Simulation summary

According to PET-OMat-S (machine-learned potential), Ba3Ga3Si2NbO14 (P321) (+3.6% shear strain between [1-100] and [0001]) has an energy difference ΔE with respect to the unstrained lattice of 2.984 meV atom⁻¹ and a σ_shear of 1.777 GPa.